Boltzmann equation in r2SCAN run on tetragonal MgZnS2 [P-4m2, tetragonal], temperature: 300 finished: orientation-averaged phonon thermal conductivity at 300 K from r²SCAN Boltzmann transport calculations = 17.54 W m⁻¹ K⁻¹, minimum over directions of the r2SCAN lattice thermal conductivity (LTC) at 300 K = 15.0 W m⁻¹ K⁻¹, κ_L,max/κ_L,min at 300 K (r2SCAN, BTE) = 1.25, average phonon broadening relative to mode frequency at 300 K from the BTE with the r2SCAN functional = 0.96 %, coherence fraction κ_C/(κ_P + κ_C) at 300 K from r2SCAN BTE calculations = 0.52 %
r2SCAN+D4 run on alpha-GeSe finished: ΔE_f = -0.22 eV per atom; vs measured: formation enthalpy = -50.3 kJ/mol (298.15 K)
r2SCAN+U run on monoclinic CuMoO4 [P2_1/c, monoclinic] finished: net spin moment = 0.00 μB/atom
r²SCAN run on orthorhombic Cu7Ag [Pmmm, orthorhombic] finished: lowest plasma energy ħω_p over all polarisations = 8.33 eV, ratio of the second-largest to the largest principal plasma energy = 0.96
Boltzmann equation in r2SCAN run on triclinic K3Na2LiAsP17 [P1, triclinic] finished: coherence fraction κ_C/(κ_P + κ_C) at 300 K from r2SCAN BTE calculations = 57.66 %, κ_L,max/κ_L,min at 300 K (r2SCAN, BTE) = 1.13, minimum principal component of κ_ph(300 K) from the BTE at the r²SCAN level = 0.28 W m⁻¹ K⁻¹, average phonon broadening relative to mode frequency at 300 K from the BTE with the r2SCAN functional = 7.37 %, r²SCAN-calculated mean κ_ph at 300 K = 0.29 W m⁻¹ K⁻¹
r²SCAN run on GdAlO3 perovskite [Pnma, orthorhombic] finished: MFP below which phonons contribute 50% of κ_lat at 300 K (r²SCAN, BTE) = 82.9 nm, Γ_4ph/Γ_total of heat-carrying phonons at 300 K (r2SCAN, BTE) = 4.7 %, r2SCAN lattice thermal conductivity to linear CTE ratio κ_L/α at 300 K = 1.46 MW/m
Boltzmann equation in r2SCAN run on triclinic Cs6Rb2HfSnO8 [P1, triclinic] finished: average phonon broadening relative to mode frequency at 300 K from the BTE with the r2SCAN functional = 17.10 %
Boltzmann transport with scattering in proportion to the density of states (r2SCAN's bands fitted to HSE06's, with spin-orbit coupling) run on tetragonal CsLa2ZnTe4I [I4/mcm, tetragonal], temperature: 900, bands: hse06, doping: 19 finished: S (n_e = 10¹⁹ cm⁻³, T = 900 K, τ⁻¹ ∝ DOS) = -272 μV K⁻¹, S (p = 10¹⁹ cm⁻³, T = 900 K, 1/τ ∝ DOS) = 373 μV K⁻¹